Calculated properties

The point defect Ba_K in KTP-type potassium germanyl phosphate (4a position (0.11, 0.19, 0), optimal growth conditions for forming this defect) was studied in r²SCAN with HSE06 band edges, where its defect formation energy at the valence band maximum (q = +1) equals -2.67 eV and its defect formation energy at the valence band maximum (q = -1) equals 7.20 eV.

Within r2SCAN, Mn_i diffusion in zinc blende boron arsenide (+1 charge state, unpaired electrons: 4) is found to have an energy barrier for three-dimensional migration of 1.56 eV.